Simulation summary

DFT-PBE gives a neutral vacancy on the cadmium sublattice (V(Cd)) (site 6 of 6) in Cd₆TeS₃Se₂ (space group Cm) (36 atoms/cell) a calculated widest gap in the density of states around E_F of 0.793 eV and a calculated HOMO-LUMO energy gap ΔE_HL of 0.000 eV.
HSE06@PBE gives calcium fluoride (space group Fm3̄m) a calculated widest gap in the density of states around E_F of 9.490 eV and a calculated HOMO-LUMO energy gap ΔE_HL of 9.490 eV. Experimentally, CaF2 (Fm-3m) has a band gap of 12.0 eV (fluorite).
DFT-HSE06 predicts that Cd₇S₅Te₂ (space group R3m) has a calculated widest gap in the density of states around E_F of 0.664 eV and a calculated HOMO-LUMO energy gap ΔE_HL of 0.664 eV.
r2SCAN+rVV10 gives a neutral vacancy on the antimony sublattice (V(Sb)) in ordered AlAs₀.₅Sb₀.₅ (space group P3m1) (36 atoms/cell) a calculated widest gap in the density of states around E_F of 0.577 eV and a calculated HOMO-LUMO energy gap ΔE_HL of 0.000 eV.
DFT-HSE06 predicts that ordered Sn₀.₂Si₀.₃Ge₀.₅ (space group Cm) has a calculated widest gap in the density of states around E_F of 0.830 eV and a calculated HOMO-LUMO energy gap ΔE_HL of 0.830 eV.
LAK predicts that ZrSSe (space group P3m1) has a calculated widest gap in the density of states around E_F of 0.970 eV and a calculated HOMO-LUMO energy gap ΔE_HL of 0.970 eV. In the lab, ZrSSe (P-3m1) shows a band gap of 1.46 eV (single crystal, n-type, approximate).
HSEsol predicts that a neutral O vacancy (next to 2 Nb and 1 Ti) in Ti2NbVO8 (space group P1) (36-atom cell) has a calculated widest gap in the density of states around E_F of 2.229 eV, a calculated HOMO-LUMO energy gap ΔE_HL of 0.877 eV, a total magnetic moment per cell of 6 μB and a largest atomic spin magnetic moment of 1.335 μB.
DFT (LDA) gives lead at the aluminum position (Pb(Al)) (4-fold site) in Al₃ScC₃ (space group P6₃/mmc) (1/24 substitution) a calculated widest gap in the density of states around E_F of 0.391 eV and a calculated HOMO-LUMO energy gap ΔE_HL of 0.000 eV.
r2SCAN+rVV10 predicts that a neutral hafnium-on-zirconium antisite (Hf(Zr)) in ordered Hf₀.₅Zr₀.₅O₂ (space group P2₁) (24 atoms/cell) has a calculated widest gap in the density of states around E_F of 4.247 eV and a calculated HOMO-LUMO energy gap ΔE_HL of 4.247 eV.
DFT-HSE06 predicts that a neutral vacancy on the oxygen sublattice (V(O)) (site 6 of 6) in Zn₂CdMg₃O₆ (space group P3m1) (36 atoms/cell) has a calculated widest gap in the density of states around E_F of 1.038 eV and a calculated HOMO-LUMO energy gap ΔE_HL of 1.038 eV.
DFT-HSE06 predicts that ordered Sn₀.₅Ge₁.₅SiN₄ (space group Pm) has a calculated widest gap in the density of states around E_F of 3.778 eV and a calculated HOMO-LUMO energy gap ΔE_HL of 3.778 eV.
HSE06@PBE predicts that Mg6As2BiSb (space group C2) has a calculated widest gap in the density of states around E_F of 1.172 eV and a calculated HOMO-LUMO energy gap ΔE_HL of 1.172 eV.
DFT-PBEsol gives InSc₅N₆ (space group P3̄m1) a calculated widest gap in the density of states around E_F of 0.253 eV and a calculated HOMO-LUMO energy gap ΔE_HL of 0.253 eV.
DFT-PBE gives selenium (space group P3₁21) (-1% biaxial strain in the (0001) plane) a calculated widest gap in the density of states around E_F of 0.364 eV and a calculated HOMO-LUMO energy gap ΔE_HL of 0.364 eV. When unstrained Se (hexagonal, P3121) is measured, the band gap is 1.74 eV (300 K).
PBE+D3 predicts that a neutral vacancy on the selenium sublattice (V(Se)) in ordered CdTe₀.₅Se₀.₅ (space group P4̄m2) (32 atoms/cell) has a calculated widest gap in the density of states around E_F of 1.134 eV and a calculated HOMO-LUMO energy gap ΔE_HL of 1.134 eV.
DFT-PBEsol gives bismuth at the zinc position (Bi(Zn)) in ordered Hg₀.₅Zn₀.₅S₀.₅Se₀.₅ (space group P3m1) (1/9 substitution) a calculated widest gap in the density of states around E_F of 0.299 eV and a calculated HOMO-LUMO energy gap ΔE_HL of 0.000 eV.